Simulation summary

At the binary-encounter-Bethe (BEB) theory on G0W0 levels//ωB97X-D3(BJ) level, gaseous PdCl2 (name: palladium dichloride) (remark: not checked against measurements) shows an electron-impact ionisation rate coefficient for Maxwellian electrons at kT = 2 eV of 2.6e-16 m³/s, an electron-impact ionisation rate coefficient for Maxwellian electrons at kT = 3 eV of 2.5e-15 m³/s, an electron-impact ionisation rate coefficient for Maxwellian electrons at kT = 5 eV of 1.7e-14 m³/s and an electron-impact ionisation rate coefficient for Maxwellian electrons at kT = 10 eV of 8.9e-14 m³/s.